DFT results

crystal  theory  remark  reaction energy at infinite separation of the adsorbed species [eV]
SiHCH₃* dissociation to CH₃* + SiH* on NbSi₂(101̄2)-Si  optB88-vdW//rev-vdW-DF2  not checked against measurements  -0.13